First-principles data

| Crystal | Theory | VBO (film relative to the substrate) [eV] | CBO (film relative to the substrate) [eV] |
|---|---|---|---|
| I-42m Zr3GeO8(001) on P21/m ZrS3(001) | r²SCAN+rVV10 with HSE06 band edges | -1.74 | 2.01 |